Q: What does r2SCAN+rVV10 give for the reaction La-O + NH3 → La-NH2 + H-O of one molecule with one La-O bond in non-crystalline LaAlO₃ (one site chosen for a low-lying transition state, bond length 2.28 Å, 6 O on the attacked La, 3 La on the leaving O at 103° and 114° to the bond, molecule alongside prior to reaction) (remark: a learned potential made the glass; other bonds change too)?
A: The distance of the departing oxygen atom from the attacked lanthanum atom is 2.31 Å, the r(La_attacked–N_molecule) is 3.21 Å, the distance between the attacking molecule's nitrogen and the transferring hydrogen is 1.03 Å and the O(leaving)–H(transferred) distance is 1.94 Å.